Calculated properties

compound  symmetry  theory  conduction-band effective mass [m_e]
Sn2OFBr  Cmme  r2SCAN+D3(BJ)-ATM  0.33
SrThF6  Fm-3m  HISS  0.67